According to SevenNet-0 (machine-learned potential), Co<sub>4</sub>Ni (space group Immm) has an incompressibility of 146 GPa.
At the PET-OMat-S (machine-learned potential) level, Cs<sub>4</sub>KCuBi<sub>2</sub> (space group R-3m) shows an incompressibility of 11 GPa.
According to PBEsol, Ga<sub>3</sub>PAs<sub>2</sub> (space group C2/m) has an incompressibility of 87 GPa.
At the PBEsol level, La4PSe2S (space group I4/mmm) shows an incompressibility of 81 GPa.
At the HISS level, Sc<sub>2</sub>Rh<sub>4</sub>Zn<sub>2</sub>B (space group I4/mmm) shows an incompressibility of 168 GPa.
At the PET-OMAD-S (machine-learned potential) level, In<sub>4</sub>GaAsSb<sub>4</sub> (space group R3m) shows an incompressibility of 45 GPa.
According to PET-OMAD-S (machine-learned potential), LiAg<sub>3</sub>Cl<sub>4</sub> (space group I-42m) has an incompressibility of 33 GPa.
According to PBEsol, W<sub>7</sub>Ni<sub>6</sub> (space group R-3m) has an incompressibility of 300 GPa.
At the SevenNet-l3i5 (machine-learned potential) level, RuAl<sub>5</sub> (space group I4/mcm) shows an incompressibility of 105 GPa.
According to r2SCAN, ordered CsI<sub>1.5</sub>Br<sub>0.5</sub> (space group Cm) has an incompressibility of 8 GPa.
According to MACE-MPA-0 (machine-learned potential), Zr<sub>3</sub>Ti<sub>3</sub>GaBiSb (space group P-6) has an incompressibility of 117 GPa.
According to EAM (force field), Ta<sub>5</sub>Au (space group Cmmm) (remark: doubtful: it relaxed to a cell whose proportions differ from the given one's by over 8%) has an incompressibility of 176 GPa.